First-principles data

gaseous SeMe(NHMe), name: methyl(methylamido)selenium
functional: ωB97M-V//ωB97X-D3(BJ)
remark: the ion is at best metastable
Se 4p share of the extra electron's orbital in the fragmented anion: 95 %
root-mean-square radius of the extra electron's orbital in the fragmented anion: 1.6 Å